compound & symmetry & theory & lowest zone-center optical phonon frequency (negative if imaginary) [cm⁻¹] & ρ$_{ph}$(300 K) in the ab plane [uOhm cm] & phonon-limited resistivity along the c axis at room temperature [uOhm cm] & EPC constant λ & mean free path of electrons at room temperature [nm] \\
\hline
Ti$_{2}$NiAg & P4/mmm, #123 & PBEsol & 99.61 & 22.56 & 31.93 & 0.599 & 3.018 \\